Calculated properties

Crystal & System & Theory & Remark & Proportion of the conduction-band-edge state localised in layer 5 from the bottom [%] & Proportion of the conduction-band-edge state localised in layer 6 from the bottom [%] \\
\hline
6-layer stack of H-MoTe2 in AbA BcB CaC AbA BcB CaC stacking & stacking listed bottom to top, anions in uppercase & rev-vdW-DF2 with spin-orbit coupling & not checked against measurements & 2 & 0.00 \\